According to PBEsol ΔSCF on r2SCAN+rVV10 geometries, a C atom (in C2H5S; bonded to 2 H, C and S) of reacted EtSH (split into C2H5S (on Hf) and H (on O)) on pristine monoclinic HfO2(-111) (adsorption density 0.76 nm⁻²) (remark: not checked against measurements; other products may be lower) has a core-level C 1s binding-energy shift (relative to C bonded to 2 H, C and S in gaseous EtSH) of -1.47 eV.
At the RPBE level, a single Mo adatom on Ru(0001) with 0.25 ML Al substituted into the top layer (remark: not checked against measurements; the added element's arrangement is assumed) shows a hopping diffusion barrier in the easiest direction of 1.270 eV.
According to r2SCAN, an O atom (bonded to 2 In and 2 Zn; 3.20 Å from the defect) at interstitial H (charge +1; as a hydroxyl; nearest metals Zn at 2.2 Å, Zn at 2.5 Å, In at 2.6 Å, In at 2.8 Å and In at 2.8 Å) in amorphous indium gallium zinc oxide with an atomic ratio of In:Ga:Zn = 1:1:2 (remark: not checked against measurements; a learned potential made the glass; without the cell's charged background, about 0.2 eV higher per unit of positive charge; with the core hole its sign may differ) has an initial-state O 1s binding-energy shift (relative to its element's mean in the defect-free film) of -0.20 eV and an initial-state O 1s binding-energy shift (relative to the same atom without the defect) of 0.11 eV.
According to r2SCAN+rVV10, HfCl4 adsorbed on a full inhibitor layer of HCOOH (bound by HCOOH + OH* → CHO2* + H2O; 4.1 per nm²) on non-crystalline SiO2 with 4.1 surface OH groups per square nanometer (1.45 nm² of surface per supercell) (remark: not checked against measurements; one patch of a glass that a learned potential made; the slab has a lower form) has a molecular adsorption energy (negative if bound) of -1.29 eV.
According to LAK on r2SCAN geometries, an In atom (bonded to 5 O; 3.58 Å from the defect) at an O vacancy (charge +2; the missing O was bonded to 1 In and 2 Ga; nearest metals Ga at 2.1 Å, In at 2.3 Å, Ga at 2.8 Å, In at 3.4 Å and Ga at 3.4 Å) in amorphous indium-gallium oxide (3:1 In:Ga) (remark: such values missed their lab check, which had only other elements; a learned potential made the glass; includes a lasting rearrangement of the glass) has a quadrupole coupling C_Q of ¹¹⁵In of -322 MHz.
At the PBE0-D3(BJ)//ωB97X-D3(BJ) level, the encounter complex of PtCl2(CO)2 and CH3OH en route to the oxidative-addition product PtH(CH3O)Cl2(CO)2 in the gas phase (singlet state) (remark: not checked against measurements) shows an enthalpy at 298 K relative to the separated reactants of -23.4 kJ/mol.
At the transition-state theory on r2SCAN+rVV10 level, the reaction Ru(tmm)(CO)3 → C7H5O3Ru* + H* (by C-H scission, with the H going to the surface's N; Ru(tmm)(CO)3 = tricarbonyl(trimethylenemethane)ruthenium) on pristine TiN(100) (10 Pa gas pressure, 1.16 nm² cell) (remark: this method missed its lab check on sticking probabilities; the product can fall back, so it assumes a further step that takes 1 s; with estimated vibrations) shows a log10 of the net rate per site in s⁻¹, ignoring competing reactions (150 °C) of -20.0, a log10 of the net rate per site in s⁻¹, ignoring competing reactions (250 °C) of -17.2, a log10 of the net rate per site in s⁻¹, ignoring competing reactions (350 °C) of -16.9 and a log10 of the net rate per site in s⁻¹, ignoring competing reactions (450 °C) of -16.7.
According to optB88-vdW, CoCp(CO)2 adsorbed on bare C54-TiSi2(001) (coverage 0.64 per nm², reacted: split into CoC5H5 (on Si and Ti), CO (on Ti) and CO (on Si and Ti), 2 Co-C bonds opened) (remark: not checked against measurements; the thin slab distorts; the surface is metastable, as it has a lower form; other products may be lower) has a reactive adsorption energy from the gas (negative if exothermic) of -3.61 eV.
At the CCSD(T)//PBE0-D3(BJ) level, the gas-phase reaction NH3 → NH2 + H (remark: not checked against measurements) shows a reaction enthalpy at 298 K of 445.8 kJ/mol.
According to HSE06 on r2SCAN+rVV10 geometries, zinc blende ZnO doped with 25% Mg on the cation sites (zero pressure, one Zn36Mg12O48 SQS) (remark: not checked against measurements) has a highest filled level relative to the wurtzite phase's (aligned at the anions) of -0.02 eV and a lowest empty level relative to the wurtzite phase's (aligned at the anions) of -0.10 eV.
At the PBEsol (partly with r2SCAN force constants) + T-matrix and Boltzmann transport level, Mg on Ga's site in β-Ga2O3 [C2/m] (octahedral Ga site, charge -1, no free-carrier scattering, 1e20 defects/cm³, 300 K, relaxation-time approximation) (remark: the same calculation in r2SCAN missed its lab check on dopants that give free carriers; the defect's scattering is probably a little low) shows a phonon frequency (below which 50% of the heat is carried) of 2.2 THz and a phonon mean free path (below which 50% of the heat is carried) of 76 nm.
According to r2SCAN with HSE06 band edges, Nb substituting for Si in Si2ON2 (disilicon dinitride oxide) [Cmc21] (dopant-favourable growth limit, (Δμ_Nb, Δμ_Si) = (-1.63, -1.69) eV with respect to the elements) (remark: an unsure finite-size correction; not checked against measurements) has a formation energy with Fermi level at valence band top (charge -3) of 19.62 eV.
At the ωB97X-D3(BJ) level, gaseous ZrO⁺ (doublet, cation of: zirconium monoxide) shows a Hirshfeld charge on the Zr atom of 1.36 e, a Hirshfeld charge on the O atom of -0.36 e, a Hirshfeld spin population on the Zr atom of 1.03 and a Hirshfeld spin population on the O atom of -0.03.
According to r2SCAN, O trapped at a vacancy of Ti in Ti2AlC [P63/mmc] (O next to 3 Ti, one Al atom moved from its own site to a site of Ti, including the vacancy's formation, O taken from H2O with release of H2, removed Ti referred to the pure element) (remark: not checked against measurements) has a solution energy (without zero-point energy) of 2.31 eV and a solution energy (with zero-point energy) of 2.08 eV.
According to r2SCAN-D4//ωB97X-D3(BJ), the gas-phase ion-pair formation e⁻ + SiH2(NEt2) → SiH(NEt2)⁺ + H⁻ + e⁻ (remark: not checked against measurements) has a thermochemical threshold energy at 0 K of 9.20 eV.
At the r2SCAN+rVV10 level, HfBr4 on a Si(100)-(2×1) slab whose dimer atoms each carry one Cl (molecular adsorption, coverage 0.85 nm⁻²) (remark: not checked against measurements; at best metastable, as a reacted form is lower in r2SCAN+rVV10) shows an adsorption energy (negative if bound) of -0.37 eV.